formula	symmetry	case	theory	remark	substitution energy [eV]
rhombohedral LiNbO3	R3c, No. 161	calcium-on-niobium substitution (Ca_Nb), 1/8 substitution	GAM	-	6.4
triclinic BaV2P4O14	P-1, No. 2	chlorine-on-oxygen substitution (Cl_O) (site 5 of 7), 1/28 substitution	HSE06	doubtful: it includes the strain energy of another functional's geometry	4.1
tetragonal La2YNi	P4mm, No. 99	iron-on-nickel substitution (Fe_Ni), 1/8 substitution	HSE06	doubtful: it includes the strain energy of another functional's geometry	2.4
rhombohedral Ta5Ga2C3	R-3m, No. 166	lithium-on-gallium substitution (Li_Ga), 1/8 substitution	PBEsol	doubtful	1.4
tetragonal SrPtGa3	I4mm, No. 107	gold-on-platinum substitution (Au_Pt), 1/5 substitution	r²SCAN	-	0.8
hexagonal Ni6CuGe	P-6m2, No. 187	iron-on-nickel substitution (Fe_Ni) (site 1 of 2), 1/18 substitution	r²SCAN	doubtful: it includes the strain energy of another functional's geometry	-0.1
rhombohedral ScBi2InO6	R3, No. 146	tin-on-bismuth substitution (Sn_Bi) (site 2 of 2), 1/8 substitution	HSE06	-	0.6
rock-salt YS	Fm-3m, No. 225	tellurium-on-sulfur substitution (Te_S), 1/16 substitution	SCAN	doubtful: it includes the strain energy of another functional's geometry	2.3
Rb2NbCl6	Fm-3m	Te substituting for Cl, 1 in 24	HSE06	doubtful: the cells may be in different spin or electronic states, so their differences needn't come from the stated change	1.2
trigonal V10Si6C	P-31m, No. 162	tantalum-on-vanadium substitution (Ta_V) (site 3 of 3), 1/20 substitution	vdW-DF2	doubtful: it includes the strain energy of another functional's geometry	-0.1
monoclinic Na6CdGe2	C2/m, No. 12	aluminum-on-cadmium substitution (Al_Cd), 1/4 substitution	LDA	doubtful: it includes the strain energy of another functional's geometry	0.4
triclinic In6P2As3Sb	P1, No. 1	sulfur-on-phosphorus substitution (S_P) (site 1 of 2), 1/4 substitution	PBEsol	doubtful	-0.2
rhombohedral Zr3O	R-3c, No. 167	niobium-on-zirconium substitution (Nb_Zr), 1/24 substitution	HSE06	-	0.9
trigonal IrCoCu2Al6	P3m1, No. 156	gold-on-iridium substitution (Au_Ir), 1/4 substitution	r2SCAN+rVV10	-	1.4
SrMgCu2Ga2	C2/m	In substituting for Mg, 1 in 4	r²SCAN	-	0.5
trigonal Mg3RhPt2	P-3m1, No. 164	calcium-on-magnesium substitution (Ca_Mg) (next to 4 Pt and 4 Rh), 1/24 substitution	HSE06	-	1.1